Calculated properties

α-Al2O3 [R-3c], interstitial H next to interstitial H, charge +1, spin 1/2, about C1 symmetry, nucleus: O with 4 Al at 1.86 to 2.00 Å and 2 H at 1.99 to 2.12 Å, 2.12 Å from the atom with the most spin by HSE06 (remark: this charge is never the stable one) => smallest-magnitude principal value of the ¹⁷O hyperfine tensor -18.7 MHz, ¹⁷O principal hyperfine coupling constant (middle by magnitude) -18.8 MHz, oxygen-17 hyperfine interaction tensor eigenvalue farthest from zero -46.9 MHz, core-polarization contribution to the ¹⁷O isotropic hyperfine coupling constant 7.08 MHz
MoOI4 adsorbate on Mo3Si(110), Si-terminated by rev-vdW-DF2 (remark: this method missed its lab check) => adsorption energy, with more negative values meaning stronger binding -4.28 eV, ΔE_form (ref. Mo(s), HI(g), H2O(g), H2(g)) -5.26 eV
β-Si3N4(0001) with 6.0 OH and 6.0 NH per nm², reaction O-[C3H9Si]* + MoCl5 → O-MoCl4* + [C3H9Si]Cl at a full inhibitor layer of (dimethylamino)trimethylsilane (bound by SiMe3(NMe2) + H* → SiC3H9* + C2H7N; 2.0 per nm²), 1.50 nm² cell by r2SCAN+rVV10 (remark: not checked against measurements; from a constrained structure, not a true saddle; the slab has a lower form) => apparent barrier (transition state vs. separated reactants) 1.72 eV, ΔE‡ (from the adsorbed state) 2.17 eV
hydrolytic Si–Cl scission in SiH3-Cl by H3O⁺ under acidic aqueous conditions, 3 extra explicit H2O, [etchant] = 1 M, associative pathway by ωB97M-V/SMD//B3LYP-D4 (remark: this method missed its lab check; no saddle was found, so a constrained structure stands in for it; probably too high, as the hydronium must stay beside the bond) => ΔG of TS1 for Si-O bond formation at 25 °C with respect to the separate reactants 51.3 kJ/mol
low-density non-crystalline InGaZnO4 (mass density 5.24 g/cm³), O atom (bonded to 2 In and 1 Zn at 1.95 to 2.07 Å), sample 6, generated by quenching, no defect introduced by r²SCAN (remark: such values missed their lab check; a learned potential made the glass) => ¹⁷O QCC (C_Q) 4.28 MHz, quadrupolar asymmetry parameter ηQ 0.68
gas-phase reaction Si(CH2SiMe3)F3 → SiF3 + CH2SiMe3 by a collision-limit estimate on CCSD(T)//PBE0-D3(BJ) (remark: not checked against measurements) => upper limit of log10 k∞ (k∞ in s⁻¹) at 200 °C -27.4, upper limit of log10 k∞ (k∞ in s⁻¹) at 300 °C -19.1, upper limit of log10 k∞ (k∞ in s⁻¹) at 400 °C -13.3
vdW stack of 4 MoS2 monolayers in AbA/BcB/AbA/BaB registry, site order: bottom to top, uppercase = anion by optB86b-vdW (remark: not checked against measurements) => a (constrained to the monolayer lattice constant aML) 3.161 Å, layer-layer binding energy per vdW interface 25.26 meV/Å², potential step ΔV (upper minus lower vacuum) 0.0 mV, out-of-plane dipole moment per unit area P_2D (positive upward) 0.000 pC/m
methyl-functionalized amorphous SiO2 (model of SiOCH) with 2.8 Si-CH3/nm² and 1.4 OH/nm², reaction O-H* + Ru(EtCp)2 → O-Ru(EtCp)* + EtCpH (Ru(EtCp)2 = bis(ethylcyclopentadienyl)ruthenium) at a full inhibitor layer of (dimethylamino)dimethyl(3,3,3-trifluoropropyl)silane (bound by SiMe2(C2H4CF3)(NMe2) + H* → SiC5H10F3* + C2H7N; 0.7 per nm²), supercell area of 1.45 nm² by ωB97M-V//r2SCAN+rVV10 (remark: not checked against measurements; includes a rearrangement of the surface; one patch of a glass that a learned potential made; the slab may have a lower form) => reaction energy from the separated reactants to the adsorbed products 1.13 eV, ΔE_rxn (separated reactants → separated products) 2.49 eV
amorphous In-Hf-Zn oxide (In:Hf:Zn = 3:1:2) by r²SCAN (remark: a learned potential made the glass; not checked against measurements) => In–O bond length (mean) 2.187 Å, Hf–O bond length (mean) 2.133 Å, Zn–O bond length (mean) 2.028 Å, mean CN(In) 5.62, mean CN(Hf) 6.28, mean CN(Zn) 4.33
4H-silicon carbide, Be-on-C substitution, 4H polytype, quasicubic carbon site, -2 charge state, defect density 1 × 10²⁰ cm⁻³, without phonon-electron scattering by HSE06 (partly with r2SCAN force constants) + T-matrix and Boltzmann transport (remark: the same calculation in r2SCAN missed its lab check on dopants that give free carriers; the defect's scattering is probably a little low; the change in the bonds probably reaches beyond the atoms calculated) => mode-averaged phonon-defect scattering rate at ν = 2 THz 0.15 ns⁻¹, mode-averaged phonon-defect scattering rate at ν = 3 THz 0.76 ns⁻¹, mode-averaged phonon-defect scattering rate at ν = 4 THz 2.6 ns⁻¹, mode-averaged phonon-defect scattering rate at ν = 6 THz 20 ns⁻¹, mode-averaged phonon-defect scattering rate at ν = 8 THz 130 ns⁻¹, mode-averaged phonon-defect scattering rate at ν = 12 THz 110 ns⁻¹
the gas-phase dissociative electron attachment e⁻ + Me2NNH2 → CH3NNH2 + CH3⁻, parent molecule: 1,1-dimethylhydrazine by r2SCAN-D4//ωB97X-D3(BJ) (remark: not checked against measurements) => thermochemical reaction threshold ΔE(0 K) 2.43 eV
amorphous Ta2O5 with 4.7 OH per 100 Å² of surface, reaction AcOH → OAc* + H* (by O-H scission; AcOH = acetic acid), supercell area of 1.27 nm² by r2SCAN+rVV10 (remark: one patch of a glass that a learned potential made; the slab has a lower form) => partial charge of the reacting Ta atom at the transition state from Bader analysis 3.05 e, partial charge of the reacting H atom at the transition state from Bader analysis 0.65 e
amorphous HfO2 surface with a starting OH density of 6.7 nm⁻², of which 1.7 nm⁻² has been replaced by chlorine, reaction OH(surface) + 1/2 Cl2(g) → Cl(surface) + 1/2 O2(g) + 1/2 H2(g), cell area 1.20 nm² by rev-vdW-DF2//r2SCAN+rVV10 (remark: not checked against measurements; a rebuilt layer, which a real surface needn't reach; one patch of a glass that a learned potential made) => integral reaction energy at this coverage, averaged from zero coverage 1.07 eV
the reaction Ir(EtCp)(chd)* → Ir(EtCp)* + chd* on Ir(211) precovered with 1.6 (EtCp) per nm², 1.82 nm² cell, chd: 1,3-cyclohexadiene by RPBE//rev-vdW-DF2 (remark: the reactant is unbound in this method, so this means little) => activation energy from the adsorbed reactant 0.49 eV
CH3CC adsorbed on Mo(111) by rev-vdW-DF2 => q_ads (Bader) -1.51 e, adsorbate-induced work function change, one adsorbate per 1.2 nm² -0.23 eV, harmonic ν_max of the adsorbate 2999 cm⁻¹
amorphous mixed oxide of indium, gallium and zinc in the atomic proportions 1:1:4, O atom (bonded to 4 Zn; 3.29 Å from the defect) at interstitial H (charge +1; as a hydroxyl; nearest metals Zn at 2.5 Å, Zn at 2.5 Å, Zn at 2.6 Å, Zn at 2.7 Å and Ga at 3.2 Å) by LAK on r2SCAN geometries (remark: such values missed their lab check; a learned potential made the glass) => ¹⁷O QCC (C_Q) -1.38 MHz
m-ZrO2(-111) hydroxylated with 4.5 bridging OH nm⁻², reaction O-H* + Ru(tmm)(CO)3 → O-Ru(CO)3(tmm·H)* (Ru(tmm)(CO)3 = tricarbonyl(trimethylenemethane)ruthenium) at a full inhibitor layer of butanethiol (bound by BuSH + OH* → C4H9S* + H2O; 3.0 per nm²), cell footprint 1.33 nm², gas pressure set to 10 Pa by transition-state theory on optB88-vdW//r2SCAN+rVV10 (remark: not checked against measurements; other bonds change too; the product can fall back, so it assumes a further step that takes 1 s; with estimated vibrations) => log10 of the net rate per site in s⁻¹ at 150 °C, ignoring competing reactions -11.4, log10 of the net rate per site in s⁻¹ at 250 °C, ignoring competing reactions -11.8, log10 of the net rate per site in s⁻¹ at 350 °C, ignoring competing reactions -12.1
gas-phase reaction GaMe2(OCH2CF3) → GaMe2 + OCH2CF3 by a collision-limit estimate on CCSD(T)//PBE0-D3(BJ) (remark: not checked against measurements) => upper limit of log10 k∞ (k∞ in s⁻¹) at 200 °C -28.1, upper limit of log10 k∞ (k∞ in s⁻¹) at 300 °C -19.8, upper limit of log10 k∞ (k∞ in s⁻¹) at 400 °C -13.9
gas-phase dissociative electron attachment e⁻ + GeHEt2 → GeEt2 + H⁻ by B2GP-PLYP-D3(BJ)//ωB97X-D3(BJ) (remark: not checked against measurements) => thermochemical reaction threshold ΔE(0 K) 1.77 eV
fluorine substituting for oxygen in amorphous indium gallium oxide with In:Ga = 3:1, O site with In nearest neighbors at 2.15, 2.16, 2.17 and 2.21 Å before doping, EC − EF = 0, energies referred to ½F2 and ½O2 by HSE06 (relaxed in HSE06) (remark: a learned potential made the glass; not checked against measurements; one site in one model) => formation energy in charge state +1 -0.60 eV, formation energy in charge state -1 0.78 eV
a-In-Zn-O (cation ratio In:Zn = 2:1), O atom (bonded to 3 In; 3.10 Å from the defect) at an O vacancy holding one H (charge -1; as H on metal; the missing O was bonded to 3 In and 1 Zn; nearest metals In at 1.8 Å, In at 2.0 Å, Zn at 2.1 Å, In at 3.2 Å and In at 3.4 Å) by r²SCAN (remark: such values missed their lab check; a learned potential made the glass; it may ionize in a larger cell; metals trap two of the electrons, and in HSE06 such forms are almost never as stable as charge +1; includes a lasting rearrangement of the glass) => ¹⁷O QCC (C_Q) 5.35 MHz, quadrupolar asymmetry parameter ηQ 0.21
gaseous Sn2F4, from the crystal with space group C2/c, 4 formula units per primitive cell by rev-vdW-DF2 => permanent electric dipole moment (μ) 0.00 D, lowest normal-mode frequency (harmonic) 26 cm⁻¹, average length of the Sn–F bonds 2.089 Å
clean Si(100)-p(2×2) (buckled dimers) + 10.2 Cl/nm², one impact of a neutral 25 eV Ar atom, incident along the normal, on a line that passes 1.55 Å from Cl 0.7 Å below the top and 1.81 Å from Cl 1.9 Å below the top, slab at 0 K, at the moment of the greatest force on the projectile by RPBE on r2SCAN geometries (remark: not checked against measurements; one trajectory, not a mean) => P.E. w.r.t. the resting slab and a non-interacting projectile 7.57 eV
interstitial O in amorphous In-Ga-Zn oxide (In:Ga:Zn = 2:1:3), at a site where it rests at charge 0 as a peroxide ion, with O bonded to Zn at 2.01 Å, Zn at 2.01 Å, Zn at 2.05 Å, and O bonded to Zn at 1.92 Å, In at 2.20 Å, Fermi level at the conduction band minimum, against ½O2 by HISS (remark: a learned potential made the glass; not checked against measurements, and a related check on crystals missed; a single hole may be bound too weakly; one site in one model) => formation energy in charge state -1 -0.12 eV